Computed values

Task: estimate the GGA-PBEsol result for Ru_Ga in monoclinic ordered In0.75Ga0.25P in Pm, monoclinic (1/4 substitution) (remark: doubtful).
Answer: total spin moment ms of the cell 0.334 Bohr magnetons and maximum local spin moment 0.103 Bohr magnetons

Task: estimate the TM result for neutral Mn_Rb in orthorhombic Rb2Mn3Se4 in Ibam, orthorhombic (36-atom supercell) (remark: not the ground state; doubtful: the moment doesn't fit the electron count, so bands are partly filled on this k-mesh).
Answer: total spin moment ms of the cell 4.181 Bohr magnetons and maximum local spin moment 4.233 Bohr magnetons

Task: estimate the mBEEF result for Rb_Sr in rhombohedral SrIn2SnO6 in R3, rhombohedral (1/4 substitution).
Answer: total spin moment ms of the cell 0.999 Bohr magnetons and maximum local spin moment 0.149 Bohr magnetons

Task: estimate the WC result for Hg_Al in monoclinic ScAlTa2O8 in P2/m, monoclinic (1/4 substitution).
Answer: total spin moment ms of the cell 1 Bohr magnetons and maximum local spin moment 0.207 Bohr magnetons

Q: What does GGA-PBEsol give for neutral V_Br in rhombohedral Rb4MnBr6 in R-3c, rhombohedral (44-atom supercell)?
A: The total spin moment ms of the cell is 19.04 Bohr magnetons and the maximum local spin moment is 4.363 Bohr magnetons.

Task: estimate the rVV10 result for N_S (site 2 of 4) in triclinic MnSb2S4 in P-1, triclinic (1/16 substitution) (remark: not the ground state).
Answer: total spin moment ms of the cell 19 Bohr magnetons and maximum local spin moment 4.253 Bohr magnetons

Q: What does AK13 give for Cd_Ag (site 2 of 2) in monoclinic Sc3PdAg3O8 in C2/m, monoclinic (1/6 substitution)?
A: The total spin moment ms of the cell is 1 Bohr magnetons and the maximum local spin moment is 0.285 Bohr magnetons.

Task: estimate the r²SCAN result for Nb_In in D019 Ni3In (1/6 substitution) (remark: doubtful).
Answer: total spin moment ms of the cell 1.541 Bohr magnetons

Q: What does LDA give for a neutral Ga-on-As antisite (next to 2 Al and 2 Ga) in GaAl5P4As2 in Cm (36-atom cell) (remark: doubtful)?
A: The total spin moment ms of the cell is 0.500 Bohr magnetons and the maximum local spin moment is 0.066 Bohr magnetons.

Task: estimate the HSE result for neutral Se_Ag in orthorhombic CaLaAgSe3 in Cmcm, orthorhombic (36-atom supercell).
Answer: total spin moment ms of the cell 1 Bohr magnetons and maximum local spin moment 0.242 Bohr magnetons

Task: estimate the PBEsol+SOC result for Fe substituting for Cu in chalcopyrite CuAlS2 in I-42d (1 in 8).
Answer: total spin moment ms of the cell 2.999 Bohr magnetons, maximum local spin moment 2.570 Bohr magnetons and maximum absolute local orbital moment 0.122 Bohr magnetons

Task: estimate the TASK result for neutral V_Cd in wurtz-stannite Li2CdGeS4 (32-atom supercell).
Answer: total spin moment ms of the cell 2 Bohr magnetons and maximum local spin moment 0.509 Bohr magnetons